## antifluorite dirhodium phosphide
r²SCAN results
remark: doubtful
modulus of rigidity (Hill average): 91.57 GPa
ν (Hill average): 0.334
longitudinal sound speed in the polycrystalline material: 6.247 km/s
transverse sound velocity vt of the polycrystalline aggregate: 3.120 km/s
elastic-constant Debye temperature TD: 433.1 K

## HfGeSn₃S₅Se₅ (P3m1)
PET-OMat-S+D3(BJ) (machine-learned potential) results
modulus of rigidity (Hill average): 18.17 GPa
aggregate Young's modulus Y (VRH): 46.63 GPa
C11: 114.9 GPa
C12: 40.69 GPa
C13: 17.93 GPa
C33: 27.45 GPa

## antiperovskite La₃AlC
PET-OMat-S (machine-learned potential) results
modulus of rigidity (Hill average): 34.77 GPa
aggregate Young's modulus Y (VRH): 85.60 GPa
C11: 104.0 GPa
C12: 27.51 GPa
C44: 32.62 GPa
ν (Hill average): 0.231

## KBaZrNbO₆ (F4̄3m)
MACE-MPA-0 (machine-learned potential) results
modulus of rigidity (Hill average): 89.08 GPa
aggregate Young's modulus Y (VRH): 224.3 GPa
C11: 300.6 GPa
C12: 82.16 GPa
C44: 77.69 GPa
ν (Hill average): 0.259